Within PBEsol, Nb5VMo2 (C2) is found to have a lowest zone-center optical phonon frequency (negative if imaginary) of 156.0 cm-1.

tetragonal CuIn₂SbSe₂ (I-4m2, no. 119) was studied in PET-OMat-S+D3(BJ) (machine-learned potential), where its lowest zone-center optical phonon frequency (negative if imaginary) equals 29.98 cm-1.

cubic MgHf₃N₄ (Pm-3m, no. 221) (strained +3.6% in shear between [001] and [110]) was studied in r2SCAN, where its lowest zone-center optical phonon frequency (negative if imaginary) equals 137.8 cm-1.

Within N12, Mg2NbPd3 (P4/mmm) is found to have a lowest zone-center optical phonon frequency (negative if imaginary) of 91.75 cm-1.